DFT results

Within band alignment (HSE06, as a correction to r²SCAN+rVV10), the (102) surface of CaF₆Sn (No. 132) (remark: about 0.3 eV less on a face of like energy) is found to have a HSE06 limiting injection barrier from Si of 0.48 eV and a HSE06 conduction band offset at the most stable surface relative to Si of 0.48 eV.

Within band alignment (HSE06, as a correction to r²SCAN+rVV10), the (0001) surface of Sm6MoO12 (R-3) (remark: 4f levels left out) is found to have a HSE06 limiting injection barrier from Si of 1.11 eV, a HSE06 hole barrier Φ_h from Si at the lowest-energy surface of 1.22 eV and a HSE06 conduction band offset at the most stable surface relative to Si of 1.11 eV.